DFT results

1. ScNiAs (F-43m): rSCAN theoretical Eg (direct) 1.359 eV
2. Ba2Ta2O7 (C2/m): r²SCAN theoretical Eg (direct) 5.015 eV